With LDA, we obtain for cobalt monoboride [Cmcm, no. 63] (+2.4% uniaxial deformation along [100], cell otherwise fixed) a DOS at the Fermi level of 0.337 states/eV per atom, an average band velocity magnitude at E_F of 3.293 10⁵ m/s, an energy difference ΔE with respect to the unstrained lattice of 5.622 meV per atom and an applied uniaxial stress (σ > 0 for tension) of 10.28 GPa.

Calculations on Ta2NbSi6 [C222, no. 21] (under 2.5 GPa) with PBE yield a DOS at the Fermi level of 0.354 states/eV per atom.

With r2SCAN, we obtain for hafnium(III) nitride [P63/mmc, no. 194] (-1% (0001) biaxial strain) a DOS at the Fermi level of 0.273 states/eV per atom.

With PW91, we obtain for Cu7Zn [P2/m, no. 10] (+0.8% (001) biaxial strain) a DOS at the Fermi level of 0.286 states/eV per atom.

Calculations on PtNi3Al4 [P4/mmm] (+2.4% biaxial strain in the (001) plane) with LDA yield a DOS at the Fermi level of 0.380 states/eV per atom.

Calculations on anti-CdI2-type ditantalum carbide (-1.2% (0001) biaxial strain) with LDA yield a DOS at the Fermi level of 0.232 states/eV per atom, an energy difference ΔE with respect to the unstrained lattice of 7.790 meV per atom and an average of the two in-plane principal stresses (tension taken as positive) of -7.741 GPa.

Calculations on ZrHfCu2 [Pmma] (at 4 GPa) with PBE+SOC (remark: doubtful: the k-mesh, or the interpolation on it, may be too coarse) yield a DOS at the Fermi level of 0.905 states/eV per atom.

Calculations on Ti4In2BO [P-3m1, no. 164] with r2SCAN yield a DOS at the Fermi level of 0.546 states/eV per atom.

With r2SCAN, we obtain for TaSiC2 [P63mc, no. 186] (under 6 GPa) a DOS at the Fermi level of 0.339 states/eV per atom.

Calculations on AuAg [P-6m2] with PBE yield a DOS at the Fermi level of 0.310 states/eV per atom and an average band velocity magnitude at E_F of 12.30 10⁵ m/s.

Calculations on BaSrW2O6 [P4/mmm, no. 123] with WC yield a DOS at the Fermi level of 0.316 states/eV per atom.

Calculations on C15 TiCo2 with WC yield a DOS at the Fermi level of 1.434 states/eV per atom.

Calculations on PbRu2HfO6 [P4/mmm, no. 123] with PBEsol yield a DOS at the Fermi level of 0.629 states/eV per atom.

With PW91, we obtain for rock salt titanium(IV) carbide a DOS at the Fermi level of 0.148 states/eV per atom.

With PBE, we obtain for AlVRe2 [F-43m] (+1.5% uniaxial strain along [001]) a DOS at the Fermi level of 0.922 states/eV per atom and an average band velocity magnitude at E_F of 3.753 10⁵ m/s.

Calculations on titanium disulphide [P63/mmc, no. 194] (under 4 GPa) with PW91 yield a DOS at the Fermi level of 0.293 states/eV per atom.

Calculations on Cu [Fm-3m] (+3% uniaxial strain along [111]) with r2SCAN yield a DOS at the Fermi level of 0.285 states/eV per atom, an average band velocity magnitude at E_F of 11.50 10⁵ m/s, an energy difference ΔE with respect to the unstrained lattice of 6.629 meV per atom and an applied uniaxial stress (σ > 0 for tension) of 6.030 GPa.

With PBEsol, we obtain for VMn2Sn [Ama2, no. 40] (remark: doubtful) a DOS at the Fermi level of 0.744 states/eV per atom, a spin polarisation near the Fermi level of 1.07 % and a maximum site-projected spin moment of 2.074 μ_B.

With LDA, we obtain for NiCuAl [P3m1, no. 156] a DOS at the Fermi level of 0.482 states/eV per atom and an average band velocity magnitude at E_F of 5.371 10⁵ m/s.

With PBE, we obtain for HfNbNi2 [P4/mmm, no. 123] (under 9 GPa) a DOS at the Fermi level of 1.014 states/eV per atom.

With r2SCAN, we obtain for Sr2Mn2ZnAs3 [I4mm, no. 107] (remark: not the ground state) a DOS at the Fermi level of 0.418 states/eV per atom, a spin polarisation near the Fermi level of -12.77 % and a maximum site-projected spin moment of 3.300 μ_B.

Calculations on MgAl7 [R-3m, no. 166] (lattice parameters set to GaAl7 values) with PBE+D3 yield a DOS at the Fermi level of 0.358 states/eV per atom.

Calculations on body-centered cubic molybdenum with r2SCAN yield a DOS at the Fermi level of 0.555 states/eV per atom and an average band velocity magnitude at E_F of 8.328 10⁵ m/s.

Calculations on HfTiSi2 [P21/m, no. 11] with PBEsol yield a DOS at the Fermi level of 0.238 states/eV per atom.